At the B3LYP-D4/C-PCM with no outer waters level, [RuO2(C3H3O4)(OH)(H2O)] in aqueous solution (trigonal bipyramidal, triplet, ligand bound by 1 carboxyl O, protonated at carboxyl O; ligand, in any protonation state: malonate) shows an O–H bond length for the most positively charged H of 0.975 Å, a zero-point energy correction of 291.1 kJ/mol and a CN(Ru) of 5.
According to B3LYP-D4/C-PCM with no outer waters, WO(C6H4O2)2(OH)⁻ (aq) (distorted octahedral, singlet, ligand bound by 4 phenolic O; ligand, in any protonation state: catecholate) has an O–H bond length for the most positively charged H of 0.971 Å, a zero-point energy correction of 502.0 kJ/mol and a CN(W) of 6.
According to B3LYP-D4/C-PCM with no outer waters, aqueous [Ce(C2H4NO2)(H2O)6]²⁺ (dodecahedral, doublet, ligand bound by 1 O on N and 1 carbonyl O, protonated at amide N; ligand, in any protonation state: acetohydroxamate) has an O–H bond length for the most positively charged H of 0.971 Å, a zero-point energy correction of 546.4 kJ/mol and a CN(Ce) of 8.
At the B3LYP-D4/C-PCM with no outer waters level, aqueous [Hf(C6H6NO6)(OH)(H2O)3] (dodecahedral, singlet, ligand bound by 1 amine N and 3 carboxyl O; ligand, in any protonation state: nitrilotriacetate) shows an O–H bond length for the most positively charged H of 0.972 Å, a zero-point energy correction of 576.1 kJ/mol and a CN(Hf) of 8.
According to B3LYP-D4/C-PCM with no outer waters, [Pt(NO3)(OH)(H2O)2] in aqueous solution (square planar, singlet, ligand bound by 1 O; ligand, in any protonation state: nitrate) has an O–H bond length for the most positively charged H of 0.975 Å, a zero-point energy correction of 211.7 kJ/mol and a CN(Pt) of 4.
At the B3LYP-D4/C-PCM with no outer waters level, [Ru(C5H7O2)(OH)(H2O)3] in aqueous solution (octahedral, singlet, ligand bound by 2 carbonyl O; ligand, in any protonation state: acetylacetonate) shows an O–H bond length for the most positively charged H of 0.971 Å, a zero-point energy correction of 522.7 kJ/mol and a CN(Ru) of 6.
According to B3LYP-D4/C-PCM with no outer waters, TeF4(OH)⁻ (aq) (distorted square pyramidal, singlet) has an O–H bond length for the most positively charged H of 0.975 Å, a zero-point energy correction of 51.6 kJ/mol and a CN(Te) of 5.
At the B3LYP-D4/C-PCM with no outer waters level, [Ce(H2PO4)3(H2O)6] in aqueous solution (tricapped trigonal prismatic, doublet, ligand bound by 3 phosphoryl O, protonated at phosphoryl O ×6; ligand, in any protonation state: phosphate) shows an O–H bond length for the most positively charged H of 0.973 Å, a zero-point energy correction of 685.3 kJ/mol and a CN(Ce) of 9.
At the B3LYP-D4/C-PCM with no outer waters level, Te(C4H3O6)(OH)4⁻ (aq) (octahedral, singlet, ligand bound by 2 alcohol O, protonated at carboxyl O; ligand, in any protonation state: L-tartrate) shows an O–H bond length for the most positively charged H of 0.976 Å, a zero-point energy correction of 355.0 kJ/mol and a CN(Te) of 6.
At the B3LYP-D4/C-PCM with no outer waters level, aqueous [Sn(C6H4O2)2(H2O)2] (distorted octahedral, singlet, ligand bound by 4 phenolic O; ligand, in any protonation state: catecholate) shows an O–H bond length for the most positively charged H of 0.974 Å, a zero-point energy correction of 589.1 kJ/mol and a CN(Sn) of 6.
According to B3LYP-D4/C-PCM with no outer waters, [Ru(C5H7O2)2(H2O)2]+ in water (octahedral, doublet, ligand bound by 4 carbonyl O; ligand, in any protonation state: acetylacetonate) has an O–H bond length for the most positively charged H of 0.973 Å, a zero-point energy correction of 725.0 kJ/mol and a CN(Ru) of 6.
According to B3LYP-D4/C-PCM with no outer waters, [Ge(C6H5O)(OH)5]²⁻(aq) (octahedral, singlet, ligand bound by 1 phenolic O; ligand, in any protonation state: phenolate) has an O–H bond length for the most positively charged H of 0.967 Å, a zero-point energy correction of 420.0 kJ/mol and a CN(Ge) of 6.
According to B3LYP-D4/C-PCM with no outer waters, [Fe(CN)2(H2O)4]+ in water (octahedral, doublet, ligand bound by 2 C; ligand, in any protonation state: cyanide) has an O–H bond length for the most positively charged H of 0.973 Å, a zero-point energy correction of 313.6 kJ/mol and a CN(Fe) of 6.
According to B3LYP-D4/C-PCM with no outer waters, [Ba(C2H3O2)(H2O)8]+ in water (tricapped trigonal prismatic, singlet, ligand bound by 1 carboxyl O; ligand, in any protonation state: acetate) has an O–H bond length for the most positively charged H of 0.970 Å, a zero-point energy correction of 619.3 kJ/mol and a CN(Ba) of 9.
At the B3LYP-D4/C-PCM with no outer waters level, aqueous [As(C2H3O2)2(OH)] (trigonal pyramidal, singlet, ligand bound by 2 carboxyl O; ligand, in any protonation state: acetate) shows an O–H bond length for the most positively charged H of 0.974 Å, a zero-point energy correction of 301.2 kJ/mol and a CN(As) of 3.
According to B3LYP-D4/C-PCM with no outer waters, [Hg(C3H3O4)(H2O)4]+ in water (distorted trigonal bipyramidal, singlet, ligand bound by 1 carboxyl O, protonated at carboxyl O; ligand, in any protonation state: malonate) has an O–H bond length for the most positively charged H of 0.973 Å, a zero-point energy correction of 426.1 kJ/mol and a CN(Hg) of 5.
At the B3LYP-D4/C-PCM with no outer waters level, SiO(C6H5O)(OH)2⁻ (aq) (tetrahedral, singlet, ligand bound by 1 phenolic O; ligand, in any protonation state: phenolate) shows an O–H bond length for the most positively charged H of 0.968 Å, a zero-point energy correction of 332.1 kJ/mol and a CN(Si) of 4.
At the B3LYP-D4/C-PCM with no outer waters level, [WF4(H2O)2] in aqueous solution (octahedral, triplet) shows an O–H bond length for the most positively charged H of 0.974 Å, a zero-point energy correction of 151.6 kJ/mol and a CN(W) of 6.
According to B3LYP-D4/C-PCM with no outer waters, the water-solvated [Ru(NH3)3(H2O)4]⁴⁺ cation (capped trigonal prismatic, singlet) has an O–H bond length for the most positively charged H of 0.976 Å, a zero-point energy correction of 604.1 kJ/mol and a CN(Ru) of 7.
According to B3LYP-D4/C-PCM with no outer waters, the aqueous species Sn(C3H4N2)2(H2O)2²⁺ (distorted seesaw, singlet, ligand bound by 2 ring N, protonated at ring N ×2; ligand, in any protonation state: imidazole) has an O–H bond length for the most positively charged H of 0.972 Å, a zero-point energy correction of 513.5 kJ/mol and a CN(Sn) of 4.
According to B3LYP-D4/C-PCM with no outer waters, As(C6H4O2)2(OH)2⁻ (aq) (octahedral, singlet, ligand bound by 4 phenolic O; ligand, in any protonation state: catecholate) has an O–H bond length for the most positively charged H of 0.970 Å, a zero-point energy correction of 535.5 kJ/mol and a CN(As) of 6.